Simulation summary

Compound, Symmetry, Theory, Remark, Enthalpy of mixing ΔH_mix from the R3 end members Li₂SbNbO₆ and Na₂SbNbO₆ [meV atom⁻¹]
Na3LiSb2Nb2O12, R3, PBE+rVV10L, doubtful: it includes the strain energy of another functional's geometry, 15.75
NaLiSbNbO6, R3, MACE-MPA-0 (machine-learned potential), doubtful: the cell and its end members may not have kept one structure, 16.86
ordered Na₀.₅Li₁.₅SbNbO₆, No. 146, PBE0, doubtful: it includes the strain energy of another functional's geometry, 19.22